DFT results

## SnPt<sub>2</sub>S<sub>6</sub> in P-31m, -1% biaxial strain in the (0001) plane
GLLB-SC results
remark: doubtful
m<sub>e</sub>*: 0.76 m₀